Simulation summary

Q: What does LAK on r2SCAN geometries give for an O atom (bonded to 2 In and 2 Zn; 2.65 Å from the defect) at an O vacancy holding two H (charge +2; as one H on metal and a hydroxyl; the missing O was bonded to 2 In, 1 Ga and 1 Zn; nearest metals Zn at 2.0 Å, Ga at 2.1 Å, In at 2.6 Å, In at 2.7 Å and Ga at 3.3 Å) in a-InGaZnO4 (low density, 4.75 g/cc) (remark: such values missed their lab check; a learned potential made the glass)?
A: The ¹⁷O quadrupolar coupling constant C_Q is -2.63 MHz.